Calculated properties

The (112) surface of Lu4Pd3 (I4/mmm) was studied in r2SCAN+rVV10, where its surface energy σ equals 1.43 J m⁻².

The (0 0 1) surface plane of Ta3Te2 (I4/mmm) was studied in r2SCAN+rVV10, where its surface energy σ equals 0.25 J m⁻².

The (02-21) surface plane of GeSi (R-3m) was studied in r2SCAN, where its surface energy σ equals 1.39 J m⁻².

The (0 1 0) surface plane of FeO(NO3) (Pna2_1) was studied in r2SCAN+U+rVV10, where its surface energy σ equals 0.16 J m⁻².

The (2 0 -1) surface plane of α-Ga4GeO8 was studied in r2SCAN, where its surface energy σ equals 0.90 J m⁻².

The (0 0 1) surface plane of CaNb2Ga4 (I4/mmm) was studied in r2SCAN, where its surface energy σ equals 1.46 J m⁻².

The (1 1 0) surface plane of MgCdZn3O5 (Pna2_1) was studied in r2SCAN, where its surface energy σ equals 1.14 J m⁻².

The (1 1 -1) surface plane of VSbO5 (C2/c) was studied in r2SCAN+rVV10 (remark: may be polar), where its surface energy σ equals 1.08 J m⁻².

Within r2SCAN+U+rVV10, the (2 1 1) surface plane of copper aluminate (CuAl2O4) (I4_1/amd) (remark: may be polar) is found to have a surface energy σ of 1.97 J m⁻².

Within r2SCAN, the (1 1 2) surface plane of AgCuZnSiS4 (I-4) is found to have a surface energy σ of 0.55 J m⁻².

The (1 1 1) surface plane of tricadmium silicate (Cd3SiO5) (P4_2/mcm) was studied in r2SCAN (remark: may be polar), where its surface energy σ equals 0.85 J m⁻².

The (010) surface of LiBiW2O8 (P2/c) was studied in r2SCAN, where its surface energy σ equals 0.24 J m⁻².